DFT results

PW91 predicts that Fe3Ag (Pm-3m, no. 221) (remark: doubtful: it includes the strain energy of another functional's geometry) has a ΔH_mix from the Fm-3m end members Ag and Fe of 211.8 meV atom⁻¹.
AM05 gives FeAg (P4/mmm, no. 123) (remark: doubtful: it includes the strain energy of another functional's geometry) a ΔH_mix from the Fm-3m end members Ag and Fe of 437.5 meV atom⁻¹.